Calculated properties

- HfVO4 (P2/c): OFR2 largest atomic spin magnetic moment 0.945 μB
- tetragonal iron indium gallium selenide FeInGaSe4 (I-4, no. 82): r²SCAN largest atomic spin magnetic moment 3.364 μB
- trigonal iron palladium oxide FePd2O6 (P-31m, no. 162), freestanding sheet, 2L: r²SCAN largest atomic spin magnetic moment 3.455 μB
- triclinic AgSe2O5 (P-1, no. 2), Ag-site Cu, on 1 of 4 sublattice sites: rVV10 (remark: doubtful) largest atomic spin magnetic moment 0.485 μB